First-principles data

| Compound | Symmetry | System | Functional | Remark | Result |
|---|---|---|---|---|---|
| RbAlS3 | Cc | - | a fit to the RPA's screening (on r2SCAN's bands) | - | reciprocal screening length 1.19 Å⁻¹ |
| NbNaS₂ | P6₃/mmc | neutral missing S atom | r2SCAN | - | change in net spin moment caused by a single vacancy 0.00 μB |
| Zn2Sb2O7 | C2/c | - | r2SCAN | - | computed VBM–CBM gap 2.1 eV |
| (001) CaSrSi surface | Pnma | - | the study of adsorption in HSE06 (starting from r2SCAN's structures) | at this coverage | hydrogen adsorption energy calculated with the HSE06 hybrid functional -0.36 eV |
| Ti3B4 | Immm | dilute Al solute | r2SCAN | - | aluminum heat of solution 1.55 eV; solution energy of Al at the solubility limit 2.18 eV; Al impurity relaxation volume Ω_rel -1.5 Å3 |
| (101̄0) SnSc₂C surface | P6₃/mmc | - | r2SCAN | - | surface energy 1.2 J/m2 |
| SbSe2 | C2/m | neutral Se vacancy | HSE06+D3 | - | change in net spin moment caused by a single vacancy 0.00 μB |
| (100) Rh₃Te₂ surface | Cmcm | - | r2SCAN+rVV10 | - | surface energy 1.1 J/m2 |